1. RbPb4Bi3 (R-3m): r2SCAN meta-GGA formation energy -0.07 eV per atom